Calculated properties

With r²SCAN, we obtain for ZrPd3Si2Ge2 [Pm] a DOS within ~0.2 eV of EF of 0.466 states/eV per atom.